## rhombohedral ordered In0.5Ga0.5S (#160)
DFT-LDA results
electron effective mass m*: 0.15 m₀

## Al5In3P3As2Sb3 (Pm)
DFT (r2SCAN) results
crystal density: 4.317 g/cm3
⟨d_NN⟩: 2.489 Å
lattice parameter a: 7.258 Å
unit-cell edge length b: 8.359 Å
c: 7.297 Å
conventional-cell β: 109.1 degrees